| Compound | Case | Theory | Remark | Ionization energy [eV] |
|---|---|---|---|---|
| Bi₂GeSTe₃ | sheet, +1.5% in-plane uniaxial strain perpendicular to the shortest lattice vector | LDA | doubtful | 5.5 |
| B₂NP | sheet, ε_biax = +3% in plane | PBEsol | - | 5.2 |
| La₂SSe₂ | sheet | HSEsol | - | 7.4 |
| Re₂S₃Se₃W | sheet | PBE | doubtful | 4.5 |
| chromium(III) oxychloride | sheet | HSE06 | - | 7.6 |
| ordered W₀.₅Mo₀.₅S₂ | sheet, ε_biax = +1.5% in plane | RPBE | - | 5.5 |
| vanadium molybdenum oxide V₂MoO₈ | sheet, uniaxial Δa/a_0 = -0.5%, with a the shortest lattice vector | r2SCAN | doubtful | 8.7 |
| SSb₂SeTe | sheet | LDA | doubtful | 5.1 |
| ordered W₀.₅Mo₀.₅Se₂ | sheet, ε_biax = +1% in plane | PBEsol | - | 5.3 |
| molybdenum disulphide | sheet | PBE | - | 5.9 |
| ordered HfS₀.₅Se₁.₅ | sheet, ε_biax = +6% in plane | SCAN | - | 6.5 |
| bismuth oxide iodide | sheet, uniaxial Δa/a_0 = +2%, with a the shortest lattice vector | LDA | - | 6.4 |
| germanium monosulfide | sheet, ε_biax = +1.5% in plane | PBE | - | 5.2 |
| HfNBr | sheet | PBE | - | 6.1 |
| AsPS₈Sb₂ | sheet | HSE06@PBE | - | 6.1 |
| Sc2Se2Te | sheet, -0.75% biaxial strain in its plane | PBE | doubtful | 5.4 |
| ordered InSe₀.₅S₀.₅ | sheet, ε_biax = -1.2% in plane | HSE06 | doubtful | 6.8 |
| cadmium bromide | sheet | HSE06 | - | 8.1 |
| Cu₂S₂Se₂W | sheet | HSEsol | doubtful: the step to a band edge, which was taken from another method's bands, may not hold here | 6.3 |
| germanium selenide | sheet, ε_biax = +3% in plane | MS2 | - | 4.8 |
| magnesium iodide | sheet, uniaxial strain of +1.6% in the sheet plane, transverse to the shortest primitive vector, no Poisson relaxation | HSE06@PBE | - | 7.0 |
| lead(II) oxide | sheet, using the SnO cell parameters | PBE | - | 4.4 |
| SnSSe | sheet | PBEsol | doubtful | 6.2 |
| tellurium monoiodide | sheet, ε_biax = -1.5% in plane | PBEsol | - | 5.3 |